monoclinic Cu₃Se₂ (space group Cm, monoclinic), In_Cu (7-fold site), substitution level 1/18 | LAK (remark: doubtful: it includes the strain energy of another functional's geometry) | substitutional energy -0.33 eV